TaHf3VS10 in No. 156, neutral vanadium-on-Hf antisite (site 1 of 3), 45 atoms/cell by rVV10 → density of states within about 0.4 eV of the Fermi level 0.398 states/eV per atom, spin polarisation near the Fermi level 57.59 %, net spin moment of the cell 4.253 μB, largest spin moment on one atom 1.148 μB
Ga4Pd3PtSr2 in No. 115, Pb dopant on a Ga site (Pb_Ga) (site 1 of 3), 1 in every 16 substituted by r2SCAN → substitution energy 0.66 eV
RhVSb in No. 216, neutral Sb-on-Rh antisite (Sb_Rh), 24 atoms/cell by AM05 → density of states within about 0.4 eV of the Fermi level 1.041 states/eV per atom, spin polarisation near the Fermi level 66.00 %, net spin moment of the cell 12.79 μB, largest spin moment on one atom 1.678 μB
Ga3In2ScN6 in No. 156, Ge dopant on a N site (Ge_N) (next to 3 Ga and 1 Sc), 1 in every 24 substituted by r2SCAN+D3(BJ)-ATM → computed gap between filled and empty levels 0.000 eV
Sn4S7Te in No. 6, neutral Sn-on-S antisite (Sn_S) (site 4 of 7), 24 atoms/cell by r2SCAN+SOC → density of states within about 0.4 eV of the Fermi level 0.204 states/eV per atom
GaRh6Mo in No. 123 by PET-MAD-S 1.6 (machine-learned potential) → volume 13.9 Å³ per atom
NiHf2C(001) in No. 63, film thickness 10.1 Å by PBEsol → surface energy 2.72 J/m²
Co2Ni3 in I4/mmm, (110) surface, 5.2 Å film by PBEsol → mean distance to the nearest neighbour 2.408 Å, distance between the film's outermost nuclei 3.377 Å, shortest distance between two atoms 2.398 Å
L12 AuCu3 in Pm-3m, Nb substituting for Cu, 1 in 24 by rev-vdW-DF2 → density of states within about 0.4 eV of the Fermi level 0.401 states/eV per atom
Ag2PtRhBa8 in No. 10 by r2SCAN → lattice constant a 7.661 Å, lattice constant b 9.428 Å, lattice constant c 7.783 Å
Cd4Ni3 in No. 139 by r2SCAN → density of states within about 0.4 eV of the Fermi level 0.493 states/eV per atom
AlKSTe in No. 24 by PET-OMAD-S (machine-learned potential) → formation energy -0.96 eV per atom